Computed values

Within r²SCAN+rVV10, an S atom (bonded to H and C, and to Ir of the surface) of intact adsorbed MeSH on p(2×2)-O/Ir(111) (0.25 ML, fcc hollow) (θ = 0.98 nm⁻²) is found to have a sulfur–hydrogen bond length of 1.35 Å, a sulfur–carbon bond length of 1.81 Å, a S–Ir(surf) bond length of 2.32 Å and a perpendicular height above the outermost heavy atom of the adsorbate-free substrate of 1.2 Å.
An S atom (bonded to H and C, and to Ru of the surface; donating an H bond to O) of intact adsorbed MeSH on Ru(0001) with a quarter monolayer of atomic oxygen adsorbed at hcp hollows in a (2×2) arrangement (θ = 0.99 nm⁻²) was studied in r²SCAN+rVV10, where its sulfur–hydrogen bond length equals 1.35 Å, its sulfur–carbon bond length equals 1.82 Å, its S–Ru(surf) bond length equals 2.39 Å, its H···A contact length of the donated hydrogen bond (A = O) equals 2.23 Å and its perpendicular height above the outermost heavy atom of the adsorbate-free substrate equals 1.2 Å.
An S atom (in SH; bonded to H, and to Mg of the surface; accepting an H bond from O) of reacted H2S (split into SH (on Mg) and H (on O)) on clean MgO(100) (θ = 0.71 nm⁻²) was studied in r²SCAN+rVV10 (remark: other products may be lower), where its sulfur–hydrogen bond length equals 1.34 Å, its S–Mg(surf) bond length equals 2.57 Å, its d(H···A) of the H-bond accepted from O equals 1.97 Å and its perpendicular height above the outermost heavy atom of the adsorbate-free substrate equals 2.5 Å.
An S atom (bonded to H and C, and to Al of the surface) of intact adsorbed EtSH on non-crystalline Al2O3 carrying 7.2 OH per nm² of surface (θ = 0.90 nm⁻²) was studied in r²SCAN+rVV10 (remark: one small patch, and a learned potential made the glass; the surface is metastable, as it has a lower form), where its sulfur–hydrogen bond length equals 1.34 Å, its sulfur–carbon bond length equals 1.83 Å, its S–Al(surf) bond length equals 2.56 Å and its perpendicular height above the outermost heavy atom of the adsorbate-free substrate equals 0.4 Å.
An S atom (bonded to H and C, and to 2 Mo of the surface) of intact adsorbed BuSH on clean (110) surface of molybdenum (θ = 0.89 nm⁻²) was studied in r²SCAN+rVV10 (remark: at best metastable, as a reacted form is lower), where its sulfur–hydrogen bond length equals 1.36 Å, its sulfur–carbon bond length equals 1.85 Å, its min. S-Mo bond length (to surface) equals 2.42 Å, its maximum bond length r_max(S–Mo_surf) equals 2.45 Å and its perpendicular height above the outermost heavy atom of the adsorbate-free substrate equals 2.1 Å.
A surface S atom (bonded to H and 3 Zn; 2.2 Å below the surface's top heavy atom; one of 2 alike) of zinc-blende ZnS(110), with one H2S for each top Zn, a third of them split into SH and H was studied in r²SCAN+rVV10 (remark: the surface is metastable, as it has a lower form), where its sulfur–hydrogen bond length equals 1.35 Å, its shortest S-Zn bond distance equals 2.39 Å and its longest S-Zn bond distance equals 2.47 Å.
Within r²SCAN+rVV10, an S atom (bonded to H and C, and to Hf of the surface; donating an H bond to O) of intact adsorbed HexSH on hydroxylated monoclinic HfO2(-111) surface (2.3 terminal OH/nm², 2.3 bridging OH/nm²) (θ = 0.76 nm⁻²) is found to have a sulfur–hydrogen bond length of 1.37 Å, a sulfur–carbon bond length of 1.83 Å, a S–Hf(surf) bond length of 2.82 Å, a H···A contact length of the donated hydrogen bond (A = O) of 1.90 Å and a perpendicular height above the outermost heavy atom of the adsorbate-free substrate of 0.9 Å.
An S atom (bonded to H and C, and to 2 Ru of the surface) of intact adsorbed BuSH on bare RuAl(110) (coverage 1.00 per nm²) was studied in r²SCAN+rVV10 (remark: at best metastable, as a reacted form is lower), where its sulfur–hydrogen bond length equals 1.36 Å, its sulfur–carbon bond length equals 1.85 Å, its min. S-Ru bond length (to surface) equals 2.29 Å, its maximum bond length r_max(S–Ru_surf) equals 2.30 Å and its perpendicular height above the outermost heavy atom of the adsorbate-free substrate equals 1.9 Å.
An S atom (in SH; bonded to H, and to Zn of the surface; accepting 2 H bonds from O, donating an H bond to O) of reacted H2S (split into SH (on Zn) and H (on O)) on amorphous InGaZnO4 with 6.9 OH per nm² (coverage 0.86 per nm²) was studied in r²SCAN+rVV10 (remark: one small patch, and a learned potential made the glass; the surface is metastable, as it has a lower form; other products may be lower), where its sulfur–hydrogen bond length equals 1.35 Å, its S–Zn(surf) bond length equals 2.28 Å, its smallest hydrogen–acceptor separation in hydrogen bonds donated to this atom by oxygen equals 2.19 Å, its H···A contact length of the donated hydrogen bond (A = O) equals 2.30 Å and its perpendicular height above the outermost heavy atom of the adsorbate-free substrate equals -1.1 Å.
An S atom (in SH; bonded to H, and to Si and Ti of the surface) of reacted H2S (split into SH (on Si and Ti) and H (on Si and Ti)) on bare C54-TiSi2(001) (coverage 0.64 per nm²) was studied in r²SCAN+rVV10 (remark: the thin slab distorts; the surface is metastable, as it has a lower form; other products may be lower), where its sulfur–hydrogen bond length equals 1.35 Å, its S–Si(surf) bond length equals 2.34 Å, its S–Ti(surf) bond length equals 2.57 Å and its perpendicular height above the outermost heavy atom of the adsorbate-free substrate equals 2.0 Å.
An S atom (in C12H15HfS; bonded to H and Hf; accepting 2 H bonds from O) of the adsorbed product of the step O-Hf(MeCp)2(OMe)* + H2S → O-Hf(MeCp)2(SH)* + MeOH (earlier: Hf(MeCp)2Me(OMe) binds at O-H and loses Me as CH4) on hydroxylated α-cristobalite SiO2(101) (single silanols, 4.9 OH/nm²) (θ = 0.61 nm⁻²) was studied in r²SCAN+rVV10 (remark: the product may have lower forms), where its sulfur–hydrogen bond length equals 1.34 Å, its sulfur–hafnium bond length equals 2.52 Å, its smallest hydrogen–acceptor separation in hydrogen bonds donated to this atom by oxygen equals 2.25 Å and its perpendicular height above the outermost heavy atom of the adsorbate-free substrate equals 2.2 Å.